Simulation summary

LiCaAs (P4/nmm)
functional: r²SCAN
formation energy from the elements: -0.87 eV atom⁻¹

Sc3Au2Rh (P4/mmm)
functional: SevenNet-0 (machine-learned potential)
formation energy from the elements: -0.88 eV atom⁻¹

Tl3VSe4 (I-43m)
functional: r2SCAN+SOC
formation energy from the elements: -0.61 eV atom⁻¹

ordered Ta0.5Nb0.5 (Fd-3m)
functional: TM
formation energy from the elements: 0.00 eV atom⁻¹

In4GaAs2Sb3 (R3m)
functional: PET-OMat-S (machine-learned potential)
formation energy from the elements: -0.15 eV atom⁻¹

ScTi2N3 (Immm)
functional: GGA-PBEsol
formation energy from the elements: -1.97 eV atom⁻¹

KGaH2 (Cmcm)
functional: GGA-PBEsol
formation energy from the elements: -0.25 eV atom⁻¹

RhCu2Ga (P4/mmm)
functional: r2SCAN-L
remark: doubtful: it includes the strain energy of another functional's geometry
formation energy from the elements: -0.30 eV atom⁻¹

YRuCu (Imma)
functional: N12
remark: doubtful: it includes the strain energy of another functional's geometry
formation energy from the elements: -0.24 eV atom⁻¹

NbZr2SiC4 (P3m1)
functional: MACE-MPA-0 (machine-learned potential)
formation energy from the elements: -0.02 eV atom⁻¹

Mg2SiGeO6 (C2/m)
functional: SevenNet-l3i5 (machine-learned potential)
formation energy from the elements: -2.26 eV atom⁻¹

AuSnBi (F-43m)
functional: PBEsol+SOC
formation energy from the elements: -0.05 eV atom⁻¹

RbCsO (F-43m)
functional: SevenNet-0 (machine-learned potential)
formation energy from the elements: -0.91 eV atom⁻¹

HfIr2Zn (Fm-3m)
functional: GGA-PBEsol
formation energy from the elements: -0.69 eV atom⁻¹

InHCl2 (R-3m)
functional: DFT-LDA
formation energy from the elements: -0.73 eV atom⁻¹

CsKBi2O4 (C2)
functional: GGA-PBEsol
formation energy from the elements: -1.37 eV atom⁻¹

double perovskite Ba2LuSbO6
functional: r²SCAN
formation energy from the elements: -2.96 eV atom⁻¹

Sr2AuCu (Amm2)
functional: r²SCAN
formation energy from the elements: -0.44 eV atom⁻¹

TaMoIr10 (C2/m)
functional: HSE
formation energy from the elements: -0.39 eV atom⁻¹

BeHg7SSe7 (P3m1)
functional: r2SCAN+SOC
formation energy from the elements: -0.30 eV atom⁻¹

SrCaPt3Zn (R3m)
functional: MACE-MPA-0 (machine-learned potential)
formation energy from the elements: -0.84 eV atom⁻¹

KZnSb (F-43m)
functional: HSE
formation energy from the elements: -0.18 eV atom⁻¹

Sc3IrGa2AlGe2 (Amm2)
functional: MS-PBEl
formation energy from the elements: -0.85 eV atom⁻¹

Ta3W6NbMo2 (Immm)
functional: WC
remark: doubtful: it includes the strain energy of another functional's geometry
formation energy from the elements: -0.10 eV atom⁻¹